{"compound": "Zr3V2Sn3N", "space_group": "P63/mcm", "method": "r2SCAN", "volume per atom [Å^3/atom]": 18}
{"compound": "LiPd3O4", "space_group": "Pmmm", "method": "r2SCAN", "volume per atom [Å^3/atom]": 12}